Simulation summary

When a Ga atom (with a share of the trapped electrons; neighbours O at 1.83, 1.89 and 1.95 Å; nearest metal In at 2.63 Å; 2.14 Å from the defect) at an O vacancy holding one H (charge -1; as H on metal; the missing O was bonded to 2 In, 1 Ga and 1 Zn; nearest metals In at 2.1 Å, Zn at 2.1 Å, Ga at 2.1 Å, In at 2.2 Å and Zn at 3.3 Å) in amorphous In-Ga-Zn-O (In:Ga:Zn = 2:1:3) is calculated with HSE06 on r²SCAN geometries (remark: such values missed their lab check; a learned potential made the glass; metals trap two of the electrons, and in HSE06 such forms are almost never as stable as charge +1; includes a lasting rearrangement of the glass; the sign means little, as η is near 1), the C_Q(⁷¹Ga) is 19.9 MHz and the EFG asymmetry parameter η is 0.88.
We ran r²SCAN-D4//ωB97X-D3(BJ) on dissociative electron capture by gaseous NH₂Br to give NH₂⁻ and atomic bromine (remark: not checked against measurements) and found that its 0 K thermochemical threshold energy is 1.52 eV.
We ran transition-state theory on rev-vdW-DF2//r²SCAN+rVV10 on the reaction O-H* + Ge2H6 → O-GeH2(GeH3)* + H2 on dried amorphous SiO2, with strained, exposed Si and 1.4 free OH per nm² (1.45 nm² cell, gas at 10 Pa) (remark: this method missed its lab check on sticking probabilities; one patch of a glass that a learned potential made; the slab has a lower form; with estimated vibrations) and found that its log10 of the net turnover frequency in s⁻¹ at 150 °C, neglecting competing reactions is -17.5, its log10 of the net turnover frequency in s⁻¹ at 250 °C, neglecting competing reactions is -14.3, its log10 of the net turnover frequency in s⁻¹ at 350 °C, neglecting competing reactions is -12.1 and its log10 of the net turnover frequency in s⁻¹ at 450 °C, neglecting competing reactions is -10.5.
We ran r²SCAN on r²SCAN+rVV10 geometries on an unsupported (1̄01) nanosheet comprising 8 cationic layers of m-HfO₂ (P21/c) (1 O per face in a 35 Å² surface unit cell, each replaced with 2 Cl) (remark: not checked against measurements) and found that its specific surface energy (mean of both faces, relative to the crystal and free HCl and H2O at 0 K) is 0.59 J/m^2, its ΔE vs. bulk m-phase (P21/c) and free HCl and H₂O at 0 K is 158.6 meV per cation, its reaction energy relative to the bare film per O replaced by 2 Cl, consuming HCl and releasing H₂O (negative if favorable) is -2.229 eV and its abs(E_vac(top face) − E_vac(bottom face)) is 0.00 eV.
When polar o-ZrO₂ co-doped on the cation sublattice with Ga (6.25%) and Ta (6.25%) (stress-free, Zr₂₈Ga₂Ta₂O₆₄ SQS supercell, one configuration) is calculated with DFT (PBEsol) (remark: not checked against measurements), the lattice constant a is 5.259 Å, the lattice parameter b is 5.023 Å and the c-axis length is 5.053 Å.
We ran LAK on r²SCAN geometries on a Ga atom (bonded to 4 O; 2.87 Å from the defect) at interstitial H (charge -1; as H on metal; nearest metals Ga at 1.6 Å, Ga at 2.4 Å, Ga at 2.6 Å, Ga at 2.9 Å and Ga at 2.9 Å) in amorphous Ga2O3 (remark: such values missed their lab check; a learned potential made the glass; the structure isn't a minimum in HSE06; usually not the lowest form at this charge) and found that its C_Q(⁷¹Ga) is 17.6 MHz.
We ran r²SCAN+rVV10 on 4-layer MoS₂ with AbA BcB CaC AbA stacking (stacking listed bottom to top, anions in uppercase) and found that its lattice parameter fixed to that of the isolated monolayer is 3.171 Å, its electrostatic potential offset between vacuum plateaus (top minus bottom) is -166.9 mV and its vertical 2D polarization (up is positive) is -1.478 pC/m.
We ran ωB97M-V//ωB97X-D3(BJ) on the gas-phase ion-pair formation e⁻ + MoCpCl(CO)3 → MoCl(CO)3⁻ + Cp⁺ + e⁻ (remark: not checked against measurements; far from the other functionals) and found that its 0 K thermochemical threshold energy is 8.55 eV.
We ran binary-encounter-Bethe (BEB) theory on Hartree-Fock orbitals with an ωB97M-V threshold on gaseous Hf(NMe2)3 (name: tris(dimethylamido)hafnium) (remark: not checked against measurements; Hartree-Fock's electronic state may differ from DFT's) and found that its k_iz (Maxwellian, T_e = 2 eV) is 2.6e-15 m³/s, its k_iz (Maxwellian, T_e = 3 eV) is 1.1e-14 m³/s, its k_iz (Maxwellian, T_e = 5 eV) is 4.9e-14 m³/s and its k_iz (Maxwellian, T_e = 10 eV) is 2.1e-13 m³/s.
We ran RPBE ΔSCF on r²SCAN+rVV10 geometries on a surface W atom (bonded to 10 W, and to 2 C of the adsorbate; level with the adsorbate-free surface's top heavy atom; one of 2 alike) beside reacted hexafluorobutadiene (split into 3 × F (on W) and C4F3 (on W)) on bare W(110) (coverage 0.88 per nm²) (remark: its lab check passed, but had no case like this; other products may be lower) and found that its W 4f7/2 core-electron binding energy (CEBE) from E_F on a scale anchored to one measured line is 31.16 eV and its W 4f7/2 binding energy shift relative to the substrate peak is -0.23 eV.
When electron ionization of gaseous RuH(PF₃)₄ with neutral loss of RuH(PF₃)₃ to leave PF₃⁺ and 2 free electrons is calculated with r²SCAN-D4//ωB97X-D3(BJ) (remark: not checked against measurements), the 0 K thermochemical threshold energy is 12.92 eV.
When the gas-phase dissociation InMe(PH3) → In(PH3) + CH3 is calculated with B2GP-PLYP-D3(BJ)//ωB97X-D3(BJ) (remark: not checked against measurements), the energy required to break the bond at T = 0 K is 2.21 eV.
We ran harmonic transition-state theory on optB88-vdW//rev-vdW-DF2 on C–O bond cleavage in chemisorbed CO, leaving C and O adatoms on Rh(211) (remark: the same calculation in rev-vdW-DF2 missed its lab check on barriers) and found that its log10 k_f(200 °C) in s⁻¹ is -6.7, its log10 k_f(300 °C) in s⁻¹ is -3.5, its log10 k_f(400 °C) in s⁻¹ is -1.2, its log₁₀(k_−1/s⁻¹), reverse step, per site with θ = 1 for each reacting adsorbate, T = 300 °C is 2.2 and its log10 of the reactive sticking coefficient at 300 °C is -1.2.
When a Ga atom (bonded to 4 O; to 5 O without the defect; 2.49 Å from the defect) at an O vacancy holding two H (charge +2; as one H on metal and a hydroxyl; the missing O was bonded to 1 In and 2 Ga; nearest metals Ga at 1.8 Å, In at 2.1 Å, Ga at 2.2 Å, In at 3.3 Å and Ga at 3.6 Å) in amorphous In-Ga oxide (In:Ga = 1:2) is calculated with HSE06 on r²SCAN geometries (remark: such values missed their lab check; a learned potential made the glass; the structure isn't a minimum in HSE06), the C_Q(⁷¹Ga) is 29.9 MHz.
When an In atom (bonded to 3 Cl, and to Ni of the surface) of intact adsorbed InCl3 on clean NiAl(110) (1.08 nm⁻² coverage) is calculated with PBEsol ΔSCF on r²SCAN+rVV10 geometries (remark: its lab check passed, but had no case like this; its calibration, in a metal, may not carry over), the In 3d5/2 core-electron binding energy (CEBE) from E_F on a scale anchored to one measured line is 444.37 eV.
We ran PBEsol + Boltzmann transport with a constant mean free path on Cu1 Ge1 Zr1 in Pnma, No. 62 (geometry optimized at the r²SCAN level, axis convention b < a < c) (remark: the same calculation in r2SCAN missed its lab check) and found that its Hall carrier density at 295 K from the absolute value of the average Hall coefficient is 2.24 ×10²² cm⁻³ and its ratio of Hall mobility to mean free path (in nm) at 295 K is 1.40 cm²/Vs.